{"compound": "Sc6Rh2Pd", "space_group": "Fmmm", "method": "r2SCAN", "average Bader charge of Sc [e]": 1.13, "average Bader charge of Rh [e]": -2.25, "average Bader charge of Pd [e]": -1.98}
{"compound": "Mg₅Ag₂Ga", "space_group": "No. 55", "method": "r2SCAN", "average Bader charge of Mg [e]": 1.47, "average Bader charge of Ag [e]": -2.46, "average Bader charge of Ga [e]": -2.42}
{"compound": "NbCuGe", "space_group": "No. 62", "method": "r2SCAN", "average Bader charge of Nb [e]": 1.02, "average Bader charge of Cu [e]": -0.26, "average Bader charge of Ge [e]": -0.76}
{"compound": "SrLaTe₂", "space_group": "No. 166", "method": "r2SCAN+rVV10", "average Bader charge of Sr [e]": 1.42, "average Bader charge of La [e]": 1.56, "average Bader charge of Te [e]": -1.49}
{"compound": "TaAu₂Zn", "space_group": "No. 123", "method": "r2SCAN", "average Bader charge of Ta [e]": 1.17, "average Bader charge of Au [e]": -0.85, "average Bader charge of Zn [e]": 0.52}
{"compound": "LaYSbO2", "space_group": "I4mm", "method": "r2SCAN", "average Bader charge of La [e]": 1.96, "average Bader charge of Y [e]": 2.11, "average Bader charge of Sb [e]": -1.28, "average Bader charge of O [e]": -1.39}
{"compound": "RbBBr3", "space_group": "Pnnm", "method": "r2SCAN+rVV10", "average Bader charge of Rb [e]": 0.86, "average Bader charge of B [e]": 1.05, "average Bader charge of Br [e]": -0.64}
{"compound": "Ca2Pt5Ag5", "space_group": "Pmmm", "method": "r2SCAN", "average Bader charge of Ca [e]": 1.52, "average Bader charge of Pt [e]": -0.56, "average Bader charge of Ag [e]": -0.05}